formula  space group  functional  result
Mg2Au3Ag2Hg2  Cm, monoclinic  MACE-MPA-0 (machine-learned potential)  shear modulus (Hill average) 18.84 GPa; Young's modulus (Hill average) 52.25 GPa; highest zone-centre vibration of the computed cell 193.1 cm⁻¹; Poisson's ratio (Hill average) 0.387; longitudinal speed of sound in a polycrystal 2.882 km/s; transverse speed of sound in a polycrystal 1.239 km/s
Be2Ge2PSbAs2  C2  PBEsol  shear modulus (Hill average) 51.04 GPa; Young's modulus (Hill average) 124.2 GPa; highest zone-centre vibration of the computed cell 588.9 cm⁻¹; energy of mixing from Be2Ge2PAs3 and Be2Ge2PSb3 in the C2 structure 9.096 meV/atom; Poisson's ratio (Hill average) 0.217; longitudinal speed of sound in a polycrystal 5.434 km/s
Co5Pt3Pd2  P4/mmm, tetragonal  EAM (force field)  shear modulus (Hill average) 65.60 GPa; Young's modulus (Hill average) 178.5 GPa; elastic constant C11 321.1 GPa; elastic constant C12 140.8 GPa; elastic constant C13 190.0 GPa; elastic constant C33 242.4 GPa
CaPdSnGe  Cmc2_1, orthorhombic  PET-MAD-S 1.6 (machine-learned potential)  shear modulus (Hill average) 30.79 GPa; Young's modulus (Hill average) 79.92 GPa; highest zone-centre vibration of the computed cell 204.5 cm⁻¹; energy of mixing from CaPdSn2 and CaPdGe2 in the Cmcm structure 13.39 meV/atom; Poisson's ratio (Hill average) 0.298; longitudinal speed of sound in a polycrystal 4.002 km/s
Fe3Pt4Cu  P4/mmm, tetragonal  SevenNet-l3i5 (machine-learned potential)  shear modulus (Hill average) 49.86 GPa; Young's modulus (Hill average) 139.0 GPa; elastic constant C11 324.5 GPa; elastic constant C12 136.1 GPa; elastic constant C13 185.5 GPa; elastic constant C33 309.5 GPa
YCo2Ga2  I4/mmm, tetragonal  MACE-MPA-0 (machine-learned potential)  shear modulus (Hill average) 38.89 GPa; Young's modulus (Hill average) 103.2 GPa; elastic constant C11 133.9 GPa; elastic constant C12 68.40 GPa; elastic constant C13 86.28 GPa; elastic constant C33 153.3 GPa
Cu2RhTi2Al  I4/mmm, tetragonal  MACE-MPA-0 (machine-learned potential)  shear modulus (Hill average) 48.06 GPa; Young's modulus (Hill average) 129.6 GPa; highest zone-centre vibration of the computed cell 288.4 cm⁻¹; Poisson's ratio (Hill average) 0.348; longitudinal speed of sound in a polycrystal 5.483 km/s; transverse speed of sound in a polycrystal 2.648 km/s
Y3Cu4Ga4  Immm, orthorhombic  PET-MAD-S 1.6 (machine-learned potential)  shear modulus (Hill average) 47.49 GPa; Young's modulus (Hill average) 119.8 GPa; highest zone-centre vibration of the computed cell 232.4 cm⁻¹; Poisson's ratio (Hill average) 0.262; longitudinal speed of sound in a polycrystal 4.658 km/s; transverse speed of sound in a polycrystal 2.646 km/s